DFT results

Formula & Case & Method & Remark & Isotropic component of the ⁶⁹Ga hyperfine coupling tensor [MHz] & Gallium-69 principal hyperfine value of least magnitude [MHz] & Intermediate-magnitude ⁶⁹Ga A-tensor principal component [MHz] & ⁶⁹Ga hyperfine tensor eigenvalue of greatest magnitude [MHz] \\
\hline
amorphous Ga2O3 & Ga atom (neighbours O at 1.84, 1.85, 1.85 and 1.91 Å; nearest metal Ga at 2.91 Å; 6.9 Å from the defect) at an O vacancy holding one H (charge 0; as H on metal; the missing O was bonded to 3 Ga; nearest metals Ga at 1.8 Å, Ga at 1.8 Å, Ga at 1.9 Å, Ga at 3.1 Å and Ga at 3.7 Å) & LAK on r2SCAN geometries & not checked against measurements; a learned potential made the glass; the isotropic part lacks core polarization; this form is never the stable one in HSE06 & 54.4 & 51.4 & 51.6 & 60.2 \\
amorphous InGaZnO$_{4}$ (a-InGaZnO$_{4}$) & Ga atom (neighbours O at 1.81, 1.83 and 1.83 Å; nearest metal Zn at 2.54 Å; 2.81 Å from the defect) with the most spin in its sphere at an O vacancy holding one H (charge 0; as H on metal; the missing O was bonded to 1 Ga and 2 Zn; nearest metals Zn at 1.9 Å, Ga at 1.9 Å, Zn at 2.2 Å, Ga at 2.8 Å and Zn at 2.9 Å) & HSE06 on r2SCAN geometries & not checked against measurements; a learned potential made the glass; the structure isn't a minimum in HSE06; this method's Ga and In couplings were 30 to 70% too small in two measured radicals; the isotropic part lacks core polarization; this form is never the stable one in HSE06 & 932 & 861 & 863 & 1073 \\